Calculated properties

monoclinic HfWO4 (P2_1/c, monoclinic) / r2SCAN / cell volume per atom 12 A^3/atom
trigonal CrHfNSe2 (P3, trigonal) / r2SCAN+rVV10 / cell volume per atom 17 A^3/atom
Ba3LaCuAs4 (P21/m) / r2SCAN / cell volume per atom 32 A^3/atom
potassium electro-sodalite (K4Al3Si3O12) / r2SCAN / cell volume per atom 18 A^3/atom
Hf6N (R-3) / r2SCAN / cell volume per atom 20 A^3/atom
monoclinic Mn2WO7 (C2/c, monoclinic) / r2SCAN+U+rVV10 / cell volume per atom 10 A^3/atom
monoclinic ZrAg5As2 (P2_1/m, monoclinic), spin-paired calculation / r2SCAN+rVV10 / cell volume per atom 18 A^3/atom
monoclinic TiTaCr (C2, monoclinic) / r2SCAN / cell volume per atom 16 A^3/atom